Computed values

DFT (r2SCAN) run on Ca3Si2O7 (P21/c) finished: calculated density = 2.98 g/cm3, energy relative to competing phases = 5 meV atom⁻¹, energy of cohesion = 6.26 eV atom⁻¹ [expt.: density 2.988 g/cm³ (298 K)]
r²SCAN+rVV10 run on TlAgMg3Te5 (No. 1) finished: calculated density = 5.02 g/cm3, energy relative to competing phases = 57 meV atom⁻¹, energy of cohesion = 2.99 eV atom⁻¹
DFT (r2SCAN) run on LaIr2 (No. 227) finished: calculated density = 15.23 g/cm3, energy relative to competing phases = -116 meV atom⁻¹, energy of cohesion = 6.83 eV atom⁻¹, DOS at the Fermi level = 0.31 per eV per atom
DFT (r2SCAN) run on BiHf7Zr8O32 (P-42m) finished: calculated density = 8.22 g/cm3, energy relative to competing phases = 51 meV atom⁻¹, energy of cohesion = 7.37 eV atom⁻¹
DFT (r2SCAN) run on Sc2MoO6 (No. 150) finished: calculated density = 4.47 g/cm3, energy relative to competing phases = 34 meV atom⁻¹, energy of cohesion = 6.49 eV atom⁻¹
DFT (r2SCAN) run on ZnZr4N5 (P2/m) finished: calculated density = 5.97 g/cm3, energy relative to competing phases = 106 meV atom⁻¹, energy of cohesion = 6.37 eV atom⁻¹, DOS at the Fermi level = 0.14 per eV per atom
DFT (r2SCAN) run on jeppeite (K2Ti6O13) (C2/m) finished: calculated density = 3.57 g/cm3, energy relative to competing phases = -21 meV atom⁻¹, energy of cohesion = 6.38 eV atom⁻¹ [expt.: density 3.3 g/cm³ (single crystal, whiskers)]
DFT (r2SCAN) run on V6CN (No. 6) finished: calculated density = 6.05 g/cm3, energy of cohesion = 5.64 eV atom⁻¹, DOS at the Fermi level = 0.465 per eV per atom
DFT (r2SCAN) run on MoBeSi (No. 62) finished: calculated density = 6.08 g/cm3, energy relative to competing phases = 127 meV atom⁻¹, energy of cohesion = 4.99 eV atom⁻¹, DOS at the Fermi level = 0.06 per eV per atom
r²SCAN+rVV10 run on PbTe (P63/mmc) finished: calculated density = 6.56 g/cm3, energy relative to competing phases = 168 meV atom⁻¹, energy of cohesion = 3.10 eV atom⁻¹ [expt.: PbTe (Fm-3m): density 8.1 g/cm³, cohesive energy 465 kJ/mol (heats of formation)]
r²SCAN+rVV10 run on MgNi8Zn11Ge4 (No. 1) finished: calculated density = 8.00 g/cm3, energy relative to competing phases = 43 meV atom⁻¹, energy of cohesion = 3.37 eV atom⁻¹, DOS at the Fermi level = 0.30 per eV per atom
DFT (r2SCAN) run on Fe2NiRu (No. 225) finished: calculated density = 9.18 g/cm3, energy relative to competing phases = 71 meV atom⁻¹, energy of cohesion = 5.05 eV atom⁻¹, DOS at the Fermi level = 0.51 per eV per atom
r²SCAN+U+rVV10 run on Ti2O3 (No. 15) finished: calculated density = 4.49 g/cm3, energy relative to competing phases = 5 meV atom⁻¹ [expt.: Ti2O3 (hexagonal, R-3c): density 4.6 g/cm³ (theoretical density)]
r²SCAN+U run on CuPtO3 (No. 2) finished: calculated density = 9.41 g/cm3, energy relative to competing phases = 58 meV atom⁻¹
r²SCAN+U+rVV10 run on CuGeO3 (No. 2) finished: calculated density = 5.68 g/cm3, energy relative to competing phases = 132 meV atom⁻¹ [expt.: CuGeO3 (Pmma): density 5.11 g/cm³]
DFT (r2SCAN) run on ScGeSe (No. 129) finished: calculated density = 5.55 g/cm3, energy relative to competing phases = 140 meV atom⁻¹, energy of cohesion = 4.65 eV atom⁻¹, DOS at the Fermi level = 0.35 per eV per atom